DFT results

tetragonal LaMnSiN [P4/nmm], -3.6% [001] uniaxial strain
functional: LDA
magnetic moment: 0.27 μB/atom

monoclinic Mn₃Ni₇ [C2/m]
functional: GGA-PBEsol
remark: not the ground state
magnetic moment: 1.26 μB/atom

tetragonal Ta₅VPt₂ [P4̄m2], magnetic ordering: ferromagnetic
functional: LDA
magnetic moment: 0.00 μB/atom

hexagonal RbTiBr₃ [P6₃/mmc], -0.8% biaxial strain parallel to (112̄0)
functional: GGA-PBEsol
magnetic moment: 0.27 μB/atom

cubic ScMn₂ [Fd3̄m], lattice parameters set to ScOs₂ values
functional: r²SCAN
magnetic moment: 1.90 μB/atom

Nb2Co7 [C2/m], at 15 GPa
functional: mBEEF
magnetic moment: 0.85 μB/atom

trigonal HfTaFe₄ [P3̄m1]
functional: SCAN+rVV10
magnetic moment: 1.29 μB/atom

americium oxybromide (AmOBr), two-dimensional crystal
functional: LDA+U+SOC
magnetic moment: 1.87 μB/atom

orthorhombic Cr₆FeCo₅ [Immm]
functional: SCAN+rVV10
magnetic moment: 1.46 μB/atom

cubic HfFe₄Pt [F4̄3m], parallel spin configuration
functional: BEEF-vdW
magnetic moment: 1.45 μB/atom

cubic W₂CrMn [Fm3̄m], lattice parameters set to V₂CrMn values
functional: r²SCAN
magnetic moment: 0.00 μB/atom

tetragonal La₂Mn₃ZnSn₄ [P4̄m2], lattice parameters set to La₂Mn₃ZnGe₄ values
functional: BEEF-vdW
magnetic moment: 0.70 μB/atom

tetragonal Co₂PtNiN [P4/mmm], at 10 gigapascals
functional: HSE
magnetic moment: 0.97 μB/atom

tetragonal Mn₂FeNi₃ [P4/mmm]
functional: r²SCAN
magnetic moment: 1.86 μB/atom

tetragonal Fe₃GaCd₂ [P4/mmm], lattice parameters set to Fe₃GaAl₂ values
functional: GGA-PBEsol
remark: doubtful
magnetic moment: 0.70 μB/atom

orthorhombic CdNiO₂ [Pmmm], lattice parameters set to MgNiO₂ values
functional: r²SCAN
magnetic moment: 0.00 μB/atom

MnRu4Si3 [I4/mmm], on the lattice of MnRu4Ge3
functional: HSE
magnetic moment: 0.00 μB/atom

CrAlF6 [P4/mmm], spins 120° spiral
functional: GGA-PBEsol
magnetic moment: 0.00 μB/atom

trigonal Mo₂VSe₂Te₄ [P3m1], +1% biaxial strain parallel to (0001)
functional: revTPSS
magnetic moment: 0.12 μB/atom

rhombohedral LuNi₂TaO₆ [R3]
functional: GGA-PBEsol
magnetic moment: 0.00 μB/atom

monoclinic HfZrVTe₆ [Cm], magnetic moments reversed on every other (001) plane
functional: HSEsol
magnetic moment: 0.00 μB/atom

Fe5Co3NiPd [Cm], +1.5% uniaxial strain along [010]
functional: r²SCAN
magnetic moment: 2.12 μB/atom

cubic RhCoHgAl [F4̄3m], lattice parameters set to RhCoZnAl values
functional: LDA
magnetic moment: 0.00 μB/atom

rhombohedral Ti₆Fe₇ [R3̄m]
functional: r²SCAN
remark: doubtful
magnetic moment: 0.70 μB/atom